## orthorhombic Ca<sub>2</sub>Ru<sub>2</sub>O<sub>7</sub> in Imma, Co at the Ru position (site 1 of 2), 1-in-8 replacement
BEEF-vdW results
remark: doubtful: it includes the strain energy of another functional's geometry
substitutional energy: 1.36 eV

## rhombohedral InGaZnO<sub>4</sub> in R3m, Be at the Zn position, 1-in-7 replacement
DSH results
computed widest gap in the density of states around E<sub>F</sub>: 4.486 eV
computed E<sub>gap</sub> (HOMO-LUMO): 4.486 eV
experiment: undoped InGaZnO4 (R-3m): band gap 3.5 eV (single crystal)

## hexagonal YCuSi in P-6m2, (11-20) surface, film 8.1 angstroms in thickness
hybrid DFT (HSE06) results
electronic DOS in a window of about ±0.2 eV centered on the Fermi energy: 0.426 states/eV per atom

## Cd4Hg3Te7 in R3m, Mg substituting for Cd (site 3 of 4), 1 in 12
DFT (PBEsol) results
remark: doubtful: it includes the strain energy of another functional's geometry
substitutional energy: -0.96 eV

## rhombohedral Ga<sub>3</sub>Al<sub>2</sub>N<sub>3</sub>As<sub>2</sub> in R3m, Sn at the As position (next to 4 Ga), doped with 12.5% tin
DFT (PBEsol) results
remark: doubtful
electronic DOS in a window of about ±0.4 eV centered on the Fermi energy: 0.206 states/eV per atom

## monoclinic Be<sub>2</sub>Si<sub>2</sub>As<sub>3</sub>P in Pm
DFT (r2SCAN) results
bulk modulus: 83 GPa

## Tl5Br4I in C2/m
MACE-MPA-0 (machine-learned potential) results
E<sub>form</sub>: -0.97 eV per atom

## orthorhombic CdTe in Pnma, (001) surface, film 15.3 angstroms in thickness
TPSS results
ionization potential (IP): 5.29 eV
experiment: CdTe (F-43m): ionisation energy 5.72 eV

## triclinic Ca<sub>4</sub>Mg<sub>6</sub>ZnIn<sub>3</sub> in P1
DFT (PBEsol) results
computed band-gap energy: 0.00 eV

## hexagonal Y<sub>6</sub>MnSn<sub>2</sub> in P-62m
hybrid DFT (HSE06) results
electronic DOS in a window of about ±0.2 eV centered on the Fermi energy: 0.454 states/eV per atom
near-E<sub>F</sub> spin polarization: -66.74 %
largest local spin magnetic moment μ<sub>spin</sub>: 4.403 μB

## tetragonal Sc<sub>2</sub>AgGa<sub>2</sub> in P4/mbm, (100) surface, film 13.4 angstroms in thickness
optB88-vdW results
electronic DOS in a window of about ±0.2 eV centered on the Fermi energy: 0.897 states/eV per atom

## rhombohedral CdAlSbTe in R3m, Ag at the Cd position, 1-in-7 replacement
GAM results
remark: doubtful
substitutional energy: 0.95 eV

## orthorhombic BaSrMgAs<sub>2</sub> in Cmc2<sub>1</sub>, (010) surface, film 17.3 angstroms in thickness
DFT (r2SCAN) results
ionization potential (IP): 2.78 eV

## hexagonal CaCdPb in P-62m
DFT (r2SCAN) results
E<sub>form</sub>: -0.51 eV per atom

## monoclinic AlSiP in Cm
hybrid DFT (HSE06) results
volume per atom: 20.5 Å³/atom

## trigonal Co<sub>4</sub>Ni<sub>2</sub>Cu in P3m1
OFR2 results
electronic DOS in a window of about ±0.4 eV centered on the Fermi energy: 0.930 states/eV per atom
near-E<sub>F</sub> spin polarization: -63.69 %
largest local spin magnetic moment μ<sub>spin</sub>: 1.760 μB

## Mg3RhPt2 in P-3m1
BLYP results
electronic DOS in a window of about ±0.4 eV centered on the Fermi energy: 0.240 states/eV per atom

## rhombohedral Ga<sub>7</sub>P<sub>6</sub>As in R3, Si at the Ga position (site 3 of 3), 1-in-14 replacement
hybrid DFT (HSE06) results
computed widest gap in the density of states around E<sub>F</sub>: 2.122 eV
computed E<sub>gap</sub> (HOMO-LUMO): 0.000 eV

## V2MoAl in P42/mmc, Re substituting for Mo, 1 in 8
BEEF-vdW results
electronic DOS in a window of about ±0.4 eV centered on the Fermi energy: 1.160 states/eV per atom

## triclinic Cd<sub>4</sub>GaP<sub>7</sub> in P1, two solute atoms near each other
DFT (PBEsol) results
remark: doubtful
E<sub>int</sub> of the pair (< 0 for attraction): -0.135 eV

## Pd2In3 in P-3m1, Ti substituting for In (6-fold site), 1 in 18
hybrid DFT (HSE06) results
substitutional energy: 0.67 eV

## rhombohedral MgCu<sub>2</sub>Se<sub>2</sub> in R-3m, (10-11) surface, film 10.0 angstroms in thickness
HSEsol results
electron affinity (EA): 4.15 eV

## orthorhombic InAl<sub>2</sub>As<sub>3</sub> in Pmn2<sub>1</sub>, Pb at the In position, 1-in-4 replacement
WC results
computed E<sub>gap</sub> (HOMO-LUMO): 0.000 eV

## TiTa in Cmmm, (100) surface, 4.6 Å film
HSE12 results
remark: doubtful: it includes the strain energy of another functional's geometry
γ<sub>surf</sub>: 2.35 J/m²